Calculated properties

We ran LDA on ZnSiN₂ (R-3m, No. 166) (+5.4% shear strain between [0001] and [11-20]) and found that its hole mass (harmonic mean over directions) is 0.645 m_e, its energy relative to the unstrained cell is 6.945 meV/atom and its shear stress is 4.819 GPa.
When Ga₂Al₂SiO₈ (C2/m, No. 12) (+1.6% uniaxial strain along [100], other dimensions held) is calculated with LDA, the hole mass (harmonic mean over directions) is 3.193 m_e.
When yavapaiite-type BaGeP2O8 (C2/m) (-2% uniaxial strain along [100]) is calculated with PBEsol (remark: doubtful), the hole mass (harmonic mean over directions) is 2.101 m_e.
We ran LDA on MgGeO₂ (P4mm, No. 99) (remark: doubtful) and found that its hole mass (harmonic mean over directions) is 2.104 m_e.
We ran PBE on InGaScAlO6 (Cm) (+1.5% biaxial strain in the (001) plane, other dimensions held) (remark: doubtful) and found that its hole mass (harmonic mean over directions) is 2.362 m_e.
We ran PBEsol on AlGa₂N₃ (P6₃mc, No. 186) (+3.38% shear strain between [0001] and [11-20]) and found that its hole mass (harmonic mean over directions) is 0.546 m_e, its energy relative to the unstrained cell is 3.780 meV/atom and its shear stress is 3.230 GPa.
We ran WC on ordered Ba₀.₅Sr₀.₅TiO₃ (P4/mmm, No. 123) (remark: doubtful) and found that its hole mass (harmonic mean over directions) is 1.138 m_e.
When ordered CdSn₀.₅Si₀.₅N₂ (Pc, No. 7) (+1.5% shear strain between [010] and [001]) is calculated with WC, the hole mass (harmonic mean over directions) is 0.421 m_e.
When PbAu₂S₃ (Cc, No. 9) (+1% uniaxial strain along [010]) is calculated with PBE, the hole mass (harmonic mean over directions) is 0.379 m_e.
When In2Al2S3Se (Pm) (-0.75% biaxial strain in the (010) plane) is calculated with LDA, the hole mass (harmonic mean over directions) is 0.495 m_e.
When ordered Cd₀.₅Hg₀.₂₅Zn₀.₂₅Se (P3m1, No. 156) is calculated with r2SCAN, the hole mass (harmonic mean over directions) is 0.180 m_e.
We ran PBE on ordered Sn₀.₅Si₀.₅O₂ (F-43m, No. 216) (remark: doubtful) and found that its hole mass (harmonic mean over directions) is 2.542 m_e.
We ran LDA on TiGeSi₂N₄O₂ (P1, No. 1) (+1% uniaxial strain along [010]) and found that its hole mass (harmonic mean over directions) is 2.525 m_e.
We ran r2SCAN on MoW3Te8 (Imm2) (-2.25% uniaxial strain along [001], other dimensions held) and found that its hole mass (harmonic mean over directions) is 0.532 m_e.
We ran PBEsol on In2AlP3 (Cc) and found that its hole mass (harmonic mean over directions) is 0.272 m_e.
We ran PBEsol on cubic perovskite AlLaO₃ (+1.5% biaxial strain in the (111) plane) and found that its hole mass (harmonic mean over directions) is 0.919 m_e, its energy relative to the unstrained cell is 6.946 meV/atom and its mean in-plane stress, positive in tension is 6.684 GPa.
When CdVBiO6 (P-1) is calculated with PBE+U, the hole mass (harmonic mean over directions) is 1.447 m_e.
When Ge₃C₅ (P-43m, No. 215) is calculated with r2SCAN, the hole mass (harmonic mean over directions) is 0.429 m_e, the shear modulus (Hill average) is 193.6 GPa, the Young's modulus (Hill average) is 450.1 GPa, the elastic constant C11 is 423.1 GPa and the elastic constant C12 is 121.9 GPa.
We ran PBE+D3 on ordered Cd₀.₅Mg₀.₅Ga₂O₄ (F-43m, No. 216) (-1% biaxial strain in the (001) plane) (remark: doubtful) and found that its hole mass (harmonic mean over directions) is 1.057 m_e.
When ordered PbS₀.₄Se₀.₄Te₀.₂ (Amm2, No. 38) is calculated with PBE (remark: doubtful: the gap is so narrow that the bands may be inverted), the hole mass (harmonic mean over directions) is 0.195 m_e.
We ran r2SCAN+D3(BJ) on CaMgCd2Cl8 (P2/m) (remark: doubtful) and found that its hole mass (harmonic mean over directions) is 1.603 m_e.
When PbBi2TiO6 (R3) (+1% biaxial strain in the (0001) plane) is calculated with PBEsol (remark: doubtful), the hole mass (harmonic mean over directions) is 0.955 m_e.
When HfSnPb₂O₆ (R3m, No. 160) (-4.5% uniaxial strain along [11-20]) is calculated with PBEsol (remark: doubtful), the hole mass (harmonic mean over directions) is 0.951 m_e.
When a two-dimensional (2D) nanosheet of BiLiBr₄ (+0.5% biaxial strain in its plane) is calculated with PBE, the hole mass (harmonic mean over directions) is 1.197 m_e, the energy relative to the unstrained cell is 0.142 meV/atom and the mean in-plane stress, positive in tension is 0.107 N/m.
When ordered ZnSn₀.₅Ge₀.₅O₃ (R3, No. 146) (+1.5% biaxial strain in the (0001) plane) is calculated with GLLB-SC (remark: doubtful), the hole mass (harmonic mean over directions) is 3.622 m_e.
When Zn₅HgSe₆ (Pm, No. 6) is calculated with r2SCAN, the hole mass (harmonic mean over directions) is 0.273 m_e.
When a two-dimensional (2D) nanosheet of ordered MoS₁.₅Se₀.₅ (+0.5% biaxial strain in its plane) is calculated with GFN1-xTB (tight binding), the hole mass (harmonic mean over directions) is 1.259 m_e, the energy relative to the unstrained cell is 0.515 meV/atom and the mean in-plane stress, positive in tension is 0.515 N/m.
When Pb₆SeTe₅ (P2/m, No. 10) (+1.5% shear strain between [100] and [001]) is calculated with PBEsol (remark: doubtful), the hole mass (harmonic mean over directions) is 0.099 m_e.
We ran MS2 on Hf₂SiN₄ (Cc, No. 9) and found that its hole mass (harmonic mean over directions) is 2.103 m_e.
We ran PBE on a two-dimensional (2D) nanosheet of ordered WSe₁.₅S₀.₅ (+2% uniaxial strain along a shortest lattice vector) and found that its hole mass (harmonic mean over directions) is 0.423 m_e, its energy relative to the unstrained cell is 4.325 meV/atom and its uniaxial stress, positive in tension is 2.214 N/m.
When β-P₄S₅ (+1.8% shear strain between [100] and [010]) is calculated with PBEsol+D3(BJ) (remark: doubtful), the hole mass (harmonic mean over directions) is 1.937 m_e.
We ran PBE on YCaNa₃Se₄ (P-43m, No. 215) and found that its hole mass (harmonic mean over directions) is 1.166 m_e.